BeMgSi<sub>2</sub>P<sub>4</sub> (I-4), Sb<sub>Si</sub> center by the study of a defect (r2SCAN, along one configuration coordinate) → full width at half-maximum (FWHM) of the defect-related PL band at 300 K 0.29 eV, Huang-Rhys factor of the defect 7.0
ZnIn<sub>2</sub>SnP<sub>4</sub> (zinc indium tin phosphide) (I-42m), Fe<sub>Sn</sub> center by the study of a defect (r2SCAN, along one configuration coordinate) → full width at half-maximum (FWHM) of the defect-related PL band at 300 K 0.18 eV
rhombohedral C60 polymer (C), Fe<sub>C</sub> center by the study of a defect (r2SCAN+rVV10, along one configuration coordinate) → full width at half-maximum (FWHM) of the defect-related PL band at 300 K 0.26 eV, Huang-Rhys factor of the defect 1.4
Cd<sub>5</sub>OS<sub>4</sub> (I-4m2), Li<sub>Cd</sub> center by the study of a defect (r2SCAN, along one configuration coordinate) → full width at half-maximum (FWHM) of the defect-related PL band at 300 K 0.45 eV, Huang-Rhys factor of the defect 28.1
Mg<sub>2</sub>Ni<sub>3</sub>O<sub>8</sub> (magnesium nickel oxide) (C2/m), Cu<sub>Ni</sub> center by the study of a defect (r2SCAN, along one configuration coordinate) → full width at half-maximum (FWHM) of the defect-related PL band at 300 K 0.31 eV, Huang-Rhys factor of the defect 5.2
α-Si<sub>3</sub>N<sub>4</sub>, Al<sub>Si</sub> center by the study of a defect (r2SCAN, along one configuration coordinate) → full width at half-maximum (FWHM) of the defect-related PL band at 300 K 0.64 eV, Huang-Rhys factor of the defect 8.4
forsterite (Mg<sub>2</sub>SiO<sub>4</sub>), Tl<sub>Mg</sub> center by the study of a defect (r2SCAN, along one configuration coordinate) → full width at half-maximum (FWHM) of the defect-related PL band at 300 K 0.77 eV, Huang-Rhys factor of the defect 17.7
Mg<sub>2</sub>Si<sub>2</sub>As<sub>3</sub>P (C2), Si<sub>As</sub> center by the study of a defect (r2SCAN, along one configuration coordinate) → full width at half-maximum (FWHM) of the defect-related PL band at 300 K 0.26 eV, Huang-Rhys factor of the defect 6.1
Nb<sub>2</sub>MoO<sub>8</sub> (niobium molybdenum oxide) (P1), Y<sub>Nb</sub> center by the study of a defect (r2SCAN, along one configuration coordinate) → full width at half-maximum (FWHM) of the defect-related PL band at 300 K 0.73 eV, Huang-Rhys factor of the defect 22.8
HfC<sub>2</sub>N<sub>4</sub> (Pbcn), Y<sub>Hf</sub> center by the study of a defect (r2SCAN, along one configuration coordinate) → full width at half-maximum (FWHM) of the defect-related PL band at 300 K 0.55 eV, Huang-Rhys factor of the defect 10.1
Ag2S3 (Fdd2), Sn on S's site by the study of a defect (r2SCAN+rVV10, along one configuration coordinate) → full width at half-maximum (FWHM) of the defect-related PL band at 300 K 0.24 eV, Huang-Rhys factor of the defect 8.2
Mg3V2O8 (Cmce), Sn on V's site by the study of a defect (r2SCAN, along one configuration coordinate) → full width at half-maximum (FWHM) of the defect-related PL band at 300 K 0.62 eV, Huang-Rhys factor of the defect 17.6